Computed values

## Ti2V2Si2C (Cm), at 6 GPa
r2SCAN meta-GGA results
mean atomic volume: 12.8 Å³ per atom

## hexagonal CoPtAl6 (P-6m2, No. 187)
SCAN results
DOS near EF (about ±0.2 eV): 0.338 states/eV per atom

## tetragonal Ti3Pt4 (I4/mmm, No. 139)
r2SCAN meta-GGA results
calculated band gap: 0.00 eV

## monoclinic Pd3Cu7 (C2/m, No. 12), [001] axis strained by +2.4%, remaining dimensions unchanged
HSE06 hybrid DFT results
DOS near EF (about ±0.2 eV): 0.209 states/eV per atom
total energy per atom referenced to zero strain: 5.213 meV/atom
uniaxial stress σ (positive in tension): 5.168 GPa

## trigonal LaScAl2O6 (P-3m1, No. 164)
r2SCAN meta-GGA results
mean atomic volume: 11.8 Å³ per atom

## C10H5Cl2NO2 (P-1)
evGW0@r²SCAN results
calculated band gap: 5.44 eV

## rhombohedral Pt4GeTe5 (R-3m, No. 166), (11-20) biaxial strain, ε∥ = +2.4%, ε⊥ = 0
GGA-PBEsol results
DOS near EF (about ±0.2 eV): 0.499 states/eV per atom
total energy per atom referenced to zero strain: 17.76 meV/atom
average in-plane normal stress (+ tensile, − compressive): 5.105 GPa

## orthorhombic MnFe3PdPt5 (Pmm2, No. 25)
PBEsol+SOC results
remark: not the ground state
DOS near EF (about ±0.2 eV): 0.924 states/eV per atom
largest atomic spin magnetic moment: 3.527 μB
maximum absolute local orbital moment: 0.065 μB

## tetragonal CrRh4CoAl2 (P4/mmm, No. 123)
DFT-LDA results
net magnetization: 0.68 μB/atom

## orthorhombic LaTiO3
TM results
DOS near EF (about ±0.4 eV): 0.486 states/eV per atom

## rhombohedral GeSi7 (R-3m, No. 166), ε_biax = +2.4% in the (0001) plane
r2SCAN meta-GGA results
strain component in the direction normal to (0001): -0.974 %

## NbW3SSe7 (P3m1), at 1.5 GPa
r²SCAN+D3(BJ) results
DOS near EF (about ±0.4 eV): 0.215 states/eV per atom

## Cd2Hg3Te5 (I-4m2)
r²SCANh results
calculated band gap: 0.43 eV

## YFeCd5 (P4/mmm), -0.8% biaxial strain in the (110) plane
HSE06 hybrid DFT results
remark: not the ground state
net magnetization: 0.00 μB/atom

## tetragonal TaAu2Cu (P4/mmm, No. 123)
PET-OMat-S (machine-learned potential) results
lowest optical phonon frequency at Γ (imaginary shown as negative): 75.98 cm⁻¹

## monoclinic MgZnO2 (Cm, No. 8)
MACE-MPA-0 (machine-learned potential) results
E_form: -2.17 eV atom⁻¹

## trigonal Sn3Pt2Se10 (P-3m1, No. 164), ε_biax = -1% in the (0001) plane
r²SCAN+D3(BJ) results
lattice constant a: 3.747 Å
lattice parameter c: 29.43 Å
density: 7.128 g/cm3
average nearest-neighbor distance: 2.621 Å
shortest Sn–neighbor distance in the first coordination shell: 2.690 Å
longest Sn–neighbour distance in the first coordination sphere: 2.694 Å

## monoclinic SrPbBi4O8 (Cm, No. 8)
rev-vdW-DF2 results
mean atomic volume: 18.1 Å³ per atom

## PdNi2B (Cmcm)
GGA-PBEsol results
E_form: -0.26 eV atom⁻¹

## tetragonal Sc4ZrZn5 (P4/mmm, No. 123)
HSE06 hybrid DFT results
E_form: -0.38 eV atom⁻¹

## monoclinic Ta2O5 (C2/m, No. 12), at p = 3 GPa
HSE06 hybrid DFT results
density: 7.958 g/cm3
average nearest-neighbor distance: 1.910 Å
shortest Ta–neighbor distance in the first coordination shell: 1.891 Å
longest Ta–neighbour distance in the first coordination sphere: 2.059 Å
change in cell volume: -27.01 %
measured: Ta2O5 (phase not stated) at ambient pressure: density = 7.93 g/cm³ (298 K)

## orthorhombic Ba2Mg6Si2Ge (Imm2, No. 44)
r2SCAN meta-GGA results
E_form: -0.32 eV atom⁻¹

## rhombohedral PtGa (R-3m, No. 166)
r²SCAN+rVV10 results
mean atomic volume: 17.2 Å³ per atom

## B3Sb2As (P3m1)
HSE06 hybrid DFT results
calculated band gap: 1.30 eV

## Ru6Al5P (Immm)
MS-PBEl results
DOS near EF (about ±0.4 eV): 0.573 states/eV per atom

## tetragonal HfFe4Al8 (I4/mmm, No. 139), at p = 2.5 GPa
HSE06 hybrid DFT results
calculated band gap: 0.00 eV

## orthorhombic In6PSb5 (Pmmm, No. 47)
r2SCAN meta-GGA results
E_form: 0.17 eV atom⁻¹

## tetragonal CoPtPdSi3 (P4mm, No. 99), at p = 20 GPa
r2SCAN meta-GGA results
calculated band gap: 0.00 eV

## trigonal HfZrMoS6 (P-31m, No. 162)
TPSS results
DOS near EF (about ±0.4 eV): 0.412 states/eV per atom

## monoclinic Ba3MoS6 (C2/m, No. 12)
HSE06 hybrid DFT results
calculated minimum direct band gap: 0.741 eV

## tetragonal Co3Cu5 (P4mm, No. 99)
SevenNet-l3i5 (machine-learned potential) results
bulk modulus B: 187 GPa

## quartz-type GeO2, uniaxially strained by -0.75% along [1-100]
HSE06 hybrid DFT results
calculated minimum direct band gap: 5.625 eV
measured: unstrained GeO2 (hexagonal, quartz type, P3121): band gap = 6.6 eV